First-principles data

1. SiH$_{3}$CH$_{3}$* scission to SiH$_{2}$CH$_{3}$* + H* on Si-terminated PtSi (011) (axis convention b < a < c) precovered by 17.7 Pt nm⁻², A = 1.58 nm²: harmonic transition-state theory on RPBE//rev-vdW-DF2 (remark: no saddle was found on the path) common logarithm of the reaction probability per molecule striking the surface from the gas at 300 °C -4.0
2. amorphous In-Zn oxide (In:Zn = 2:1), In atom (with a share of the trapped electrons; neighbours O at 2.07, 2.40, 2.41 and 2.46 Å; nearest metal In at 3.00 Å; 1.59 Å from the defect) at an O vacancy (charge 0; the missing O was bonded to 3 In and 1 Zn; nearest metals In at 1.6 Å, In at 2.1 Å, In at 2.4 Å, Zn at 2.7 Å and In at 3.7 Å): LAK ΔSCF on r2SCAN geometries (remark: not checked against measurements; a learned potential made the glass; it may ionize in a larger cell) XPS chemical shift ΔE$_{b}$ of the In 3d level relative to its mean in the defect-free film -0.48 eV
3. monoclinic gallium(III) oxide, complex of an oxygen monovacancy and zirconium on the gallium site ($\mathrm{V_{O}}$–$\mathrm{Zr_{Ga}}$), with the Ga site 6-coordinated by O (⟨d⟩ = 2.00 Å) and the O site 3-coordinated by Ga (⟨d⟩ = 1.87 Å), net spin moment 1 μ_B at q = +2, 0 μ_B at q = +1, q = +2 metastable: HISS (remark: one charge is never the lowest (negative U); the pair isn't bound at some charges; such values missed their lab check) emission FWHM at 0 K for electron capture in charge state +2 0.56 eV
4. polar orthorhombic hafnia in Pca2$_{1}$, complex of nitrogen on the oxygen site and carbon on the oxygen site ($\mathrm{N_{O}}$–$\mathrm{C_{O}}$), charge 0, spin 1/2, on the O site with 4 Hf at a mean 2.18 Å and the O site with 4 Hf at a mean 2.18 Å, about C1 symmetry, nucleus: C with 1 N at 1.45 Å and 4 Hf at 2.18 to 2.57 Å, part of the defect and with the most spin: r2SCAN on HSE06 geometries (remark: the electron may be partly the host's own; in a test radical the isotropic part was over 25% off the all-electron value) isotropic HFCC for ¹³C 90.8 MHz, dipolar part of the ¹³C hyperfine interaction, (A∥ − A$_{iso}$)/2 53.8 MHz